Calculated properties

RPBE run on grain-boundary diffusion of Cu along the (10-11)[1-210] symmetric tilt boundary of hcp Ru (remark: the same calculation in r2SCAN missed its lab check) finished: segregation energy referenced to the solute's lowest-energy site in bulk Ru (negative values favor segregation) = -0.47 eV